Calculated properties

With r2SCAN, we obtain for the N-Bi pair (N_Si–Bi_Si) in Si-I (q = 0) (remark: such values missed their lab check; one k-point can split like atoms by about 0.3 eV; the frozen core may make Si's shifts 10 to 20% too large) a ΔEB(Si 2p) relative to the perfect crystal (initial state, mean of 3 atoms 2.4 Å from the defect centre) of 0.88 eV, a ΔEB(Si 2p) relative to the perfect crystal (initial state, mean of 3 atoms 3.5 Å from the defect centre) of -0.04 eV, a ΔEB(Si 2p) relative to the perfect crystal (initial state, mean of 6 atoms 3.7 Å from the defect centre) of 0.17 eV and a ΔEB(Si 2p) relative to the perfect crystal (initial state, mean of 3 atoms 4.4 Å from the defect centre) of -0.12 eV.